substitutional Cl at the O site in an amorphous HfO2 stack between W(110) electrodes with 6.2 extra O/nm², mixed Hf/W site (1 Hf, 2 W), 1.6 Å from the electrode's outermost plane at interface 1, 8.8×10¹³ cm⁻² by LAK (remark: one site in one model) => Bader electrons gained by the electrode from the defect 0.59, Bader effective charge of the Cl atom (negative = electrons gained) -0.75 e
SiH2 on H-terminated Si0.5Ge0.5(100)-(2×1), with one H per dimer atom, coverage 0.82 per nm², reacted: its Si on 1 Ge and 1 Si, inserted into a surface bond, and in the surface 1 Ge-Si bond opened by r²SCAN+rVV10 (remark: one random arrangement of the alloy) => net Bader charge of the original adsorbate species 0.14 e, vacuum level shift upon adsorption -0.01 eV
ytterbium-doped GaN, rocksalt phase, doping level 25% of cation sites, σ = 0, single SQS configuration, Ga36Yb12N48 by LDA (remark: the same calculation in r2SCAN+rVV10 missed its lab check) => total energy difference with respect to the wurtzite phase 493.0 meV per formula unit
amorphous In-Ga-Zn oxide (In:Ga:Zn = 1:1:2), Zn atom (bonded to 4 O; to 5 O without the defect; 2.41 Å from the defect) at an O vacancy holding one H (charge +1; as H on metal; the missing O was bonded to 1 In, 1 Ga and 2 Zn; nearest metals Zn at 1.9 Å, Ga at 1.9 Å, In at 2.2 Å, Zn at 2.4 Å and In at 3.4 Å) by LAK on r²SCAN geometries (remark: such values missed their lab check; a learned potential made the glass) => C_Q (e²qQ/h) of ⁶⁷Zn 31.6 MHz
intermediate in the aqueous oxidation of the Ge-Si bond of Ge(OSiH3)(SiH3)2-SiH3 (a cluster model of SiGe under its native oxide) by peracetic acid, 3 further explicit waters, etchant at 1 mol/L, multistep oxidation; at this point: with the bond whole by ωB97M-V/SMD//B3LYP-D4 => WBI of the Ge–Si bond to the leaving group 0.86, net atomic charge of the germanium centre from intrinsic atomic orbitals 0.22 e, q_IAO(leaving Si) 0.62 e
the gas-phase reaction AlF2I → AlFI + F by ωB97M-V//PBE0-D3(BJ) (remark: not checked against measurements) => enthalpy of reaction at 298 K 635.2 kJ mol⁻¹
gas-phase reaction TaI3 → TaI2 + I by ωB97M(2)//PBE0-D3(BJ) (remark: not checked against measurements; a ground state's spin is unsure) => enthalpy of reaction at 298 K 321.2 kJ mol⁻¹
amorphous solid Ir20Al80, liquid-quenched by PBEsol (remark: a learned potential made the glass) => typical distance from each Ir atom to its closest Ir neighbor 3.38 Å, typical Ir→Al NN distance 2.47 Å, typical distance from each Al atom to its closest Al neighbor 2.65 Å
the reaction Mo(CO)6* + O* → Mo(CO)5* + CO2* on Mo(110) by optB88-vdW//rev-vdW-DF2 (remark: this method puts whole depositions too far uphill) => ΔE of reaction with adsorbates at infinite separation 0.46 eV
amorphous InGaZnO4 generated with a cooling rate of 270 K/ps, Zn atom (with a share of the trapped electrons; neighbours O at 1.91 and 1.93 Å; nearest metal In at 2.61 Å; 1.48 Å from the defect) at an O vacancy holding one H (charge -1; as H on metal; the missing O was bonded to 2 In and 1 Ga; nearest metals Zn at 1.5 Å, In at 1.9 Å, Zn at 2.1 Å, Zn at 2.6 Å and Ga at 3.0 Å) by r²SCAN ΔSCF (remark: not checked against measurements; a learned potential made the glass; metals trap two of the electrons, and in HSE06 such forms are almost never as stable as charge +1; includes a lasting rearrangement of the glass; without the cell's charged background, about 0.2 eV higher per unit of positive charge) => Zn 2p BE shift vs. mean Zn BE of the defect-free film 0.42 eV
bare monoclinic HfO2(-111), intact adsorbed aniline, coverage 0.76 per nm² by r²SCAN on r²SCAN+rVV10 geometries => adsorbate-induced vacuum level shift relative to the adsorbate-free surface -0.69 eV
hydroxyl-bearing (111) face of In2O3 (bixbyite structure) with 3.4 OH per nm² in bridging sites, band of the Hf-O stretch of O bonded to Hf and three In (mixed with the skeletal bend at In bonded to six O; one mode per cell) at the reacting site after the step O-H* + HfCl4 → O-HfCl3* + HCl, simulation cell of 1.8 nm² by rev-vdW-DF2 (remark: the product may have lower forms) => average length of the bonds undergoing the stretching vibration 1.954 Å